Calculated properties

DFT (r2SCAN) predicts that In3Al3As2N3Sb in Cm has a mean separation ⟨d⟩ between arsenic and its 4 closest neighbors of 2.480 Å and a mean separation ⟨d⟩ between nitrogen and its 4 closest neighbors of 2.142 Å.

DFT (r2SCAN) predicts that In3Ga3Sb2As4 in Cm has a mean separation ⟨d⟩ between arsenic and its 4 closest neighbors of 2.565 Å.

DFT (r2SCAN) predicts that Zn3Ge3P3Sb2As in Cm has a mean separation ⟨d⟩ between arsenic and its 4 closest neighbors of 2.549 Å and a mean separation ⟨d⟩ between antimony and its 4 closest neighbors of 2.681 Å.

hybrid DFT (HSE06) gives Cd2Si2PAs3 in C2 a mean separation ⟨d⟩ between arsenic and its 4 closest neighbors of 2.505 Å.

hybrid DFT (HSE06) predicts that BaZrAs2O8 in C2/m has a mean separation ⟨d⟩ between arsenic and its 4 closest neighbors of 1.679 Å.

hybrid DFT (HSE06) gives In2GaAlAs3P in Cm a mean separation ⟨d⟩ between arsenic and its 4 closest neighbors of 2.537 Å and a mean separation ⟨d⟩ between phosphorus and its 4 closest neighbors of 2.509 Å.

DFT (r2SCAN) predicts that In6P4SbAs in Cm has a mean separation ⟨d⟩ between arsenic and its 4 closest neighbors of 2.634 Å and a mean separation ⟨d⟩ between antimony and its 4 closest neighbors of 2.752 Å.

DFT (r2SCAN) gives Na2Be2AsP in Imma a mean separation ⟨d⟩ between arsenic and its 4 closest neighbors of 2.362 Å.